First-principles data

Calculations on Sr2MnHfS5 (Cmc21, no. 36) with r²SCAN yield a bulk/shear modulus ratio of 1.67, a P-wave velocity VP of 4.17 km s⁻¹, a speed of sound (transverse waves) of 2.41 km s⁻¹, an average speed of sound of 2.67 km s⁻¹, a Debye temperature θD of 279 K and a κ_min of 0.61 W/(m K).
Calculations on BaCuMg2S4 (Cmcm, no. 63) with r²SCAN (remark: metallic, and in good metals electrons carry most of the heat) yield a bulk/shear modulus ratio of 2.35, a P-wave velocity VP of 5.13 km s⁻¹, a speed of sound (transverse waves) of 2.68 km s⁻¹, an average speed of sound of 2.99 km s⁻¹, a Debye temperature θD of 325 K and a κ_min of 0.77 W/(m K).
With r²SCAN, we obtain for Sr2RhIr3Sn4 (P-4m2, no. 115) (remark: metallic, and in good metals electrons carry most of the heat) a bulk/shear modulus ratio of 3.51, a P-wave velocity VP of 3.95 km s⁻¹, a speed of sound (transverse waves) of 1.79 km s⁻¹, an average speed of sound of 2.02 km s⁻¹, a Debye temperature θD of 214 K and a κ_min of 0.53 W/(m K).
With r²SCAN, we obtain for Ca2ZnN (Cmcm, no. 63) (remark: metallic, and in good metals electrons carry most of the heat) a bulk/shear modulus ratio of 2.53, a P-wave velocity VP of 4.69 km s⁻¹, a speed of sound (transverse waves) of 2.38 km s⁻¹, an average speed of sound of 2.67 km s⁻¹, a Debye temperature θD of 291 K and a κ_min of 0.71 W/(m K).
With r2SCAN+rVV10, we obtain for Y4PSe2 (R-3m, no. 166) (remark: metallic, and in good metals electrons carry most of the heat) a bulk/shear modulus ratio of 1.61, a P-wave velocity VP of 5.16 km s⁻¹, a speed of sound (transverse waves) of 3.01 km s⁻¹, an average speed of sound of 3.34 km s⁻¹, a Debye temperature θD of 339 K and a κ_min of 0.72 W/(m K).
With r2SCAN+rVV10, we obtain for ordered Hf0.5Zr0.5S2 (C2/m, no. 12) a bulk/shear modulus ratio of 1.82, a P-wave velocity VP of 3.66 km s⁻¹, a speed of sound (transverse waves) of 2.06 km s⁻¹, an average speed of sound of 2.30 km s⁻¹, a Debye temperature θD of 240 K and a κ_min of 0.53 W/(m K).
With r²SCAN, we obtain for Y2IrPt3Si4 (P-4m2, no. 115) (remark: metallic, and in good metals electrons carry most of the heat) a bulk/shear modulus ratio of 2.48, a P-wave velocity VP of 5.11 km s⁻¹, a speed of sound (transverse waves) of 2.61 km s⁻¹, an average speed of sound of 2.93 km s⁻¹, a Debye temperature θD of 340 K and a κ_min of 0.87 W/(m K).
With r²SCAN, we obtain for Ti6CuP2 (P-62m) (remark: metallic, and in good metals electrons carry most of the heat) a bulk/shear modulus ratio of 1.65, a P-wave velocity VP of 7.42 km s⁻¹, a speed of sound (transverse waves) of 4.30 km s⁻¹, an average speed of sound of 4.77 km s⁻¹, a Debye temperature θD of 576 K and a κ_min of 1.5 W/(m K).
With r2SCAN+U, we obtain for Y3MnO6 (Cmc21, no. 36) a bulk/shear modulus ratio of 2.17, a P-wave velocity VP of 6.73 km s⁻¹, a speed of sound (transverse waves) of 3.59 km s⁻¹, an average speed of sound of 4.01 km s⁻¹, a Debye temperature θD of 508 K and a κ_min of 1.4 W/(m K).
With r2SCAN+rVV10, we obtain for GaGeBr (Cmcm, no. 63) a bulk/shear modulus ratio of 1.41, a P-wave velocity VP of 3.36 km s⁻¹, a speed of sound (transverse waves) of 2.03 km s⁻¹, an average speed of sound of 2.24 km s⁻¹, a Debye temperature θD of 224 K and a κ_min of 0.46 W/(m K).
Calculations on Ca2LaZn4Si4 (Immm, no. 71) with r²SCAN (remark: metallic, and in good metals electrons carry most of the heat) yield a bulk/shear modulus ratio of 1.45, a P-wave velocity VP of 5.62 km s⁻¹, a speed of sound (transverse waves) of 3.37 km s⁻¹, an average speed of sound of 3.73 km s⁻¹, a Debye temperature θD of 409 K and a κ_min of 0.94 W/(m K).
Calculations on YCr6Ge6 (Amm2, no. 38) with r²SCAN (remark: metallic, and in good metals electrons carry most of the heat) yield a bulk/shear modulus ratio of 1.05, a P-wave velocity VP of 5.31 km s⁻¹, a speed of sound (transverse waves) of 3.44 km s⁻¹, an average speed of sound of 3.77 km s⁻¹, a Debye temperature θD of 447 K and a κ_min of 1.1 W/(m K).
Calculations on NaLi2Sb (Fm-3m, no. 225) with r²SCAN yield a bulk/shear modulus ratio of 1.22, a P-wave velocity VP of 4.41 km s⁻¹, a speed of sound (transverse waves) of 2.76 km s⁻¹, an average speed of sound of 3.04 km s⁻¹, a Debye temperature θD of 335 K and a κ_min of 0.76 W/(m K).
Calculations on Ba3Y2O6 (I4/mmm, no. 139) with r²SCAN yield a bulk/shear modulus ratio of 2.43, a P-wave velocity VP of 5.04 km s⁻¹, a speed of sound (transverse waves) of 2.60 km s⁻¹, an average speed of sound of 2.91 km s⁻¹, a Debye temperature θD of 327 K and a κ_min of 0.81 W/(m K).
With r²SCAN, we obtain for ZrRh5Si (P4/mmm) (remark: metallic, and in good metals electrons carry most of the heat) a bulk/shear modulus ratio of 2.23, a P-wave velocity VP of 5.97 km s⁻¹, a speed of sound (transverse waves) of 3.17 km s⁻¹, an average speed of sound of 3.54 km s⁻¹, a Debye temperature θD of 428 K and a κ_min of 1.1 W/(m K).
Calculations on Ca2RhPt3Ga4 (P-4m2, no. 115) with r²SCAN (remark: metallic, and in good metals electrons carry most of the heat) yield a bulk/shear modulus ratio of 3.84, a P-wave velocity VP of 4.11 km s⁻¹, a speed of sound (transverse waves) of 1.81 km s⁻¹, an average speed of sound of 2.04 km s⁻¹, a Debye temperature θD of 230 K and a κ_min of 0.61 W/(m K).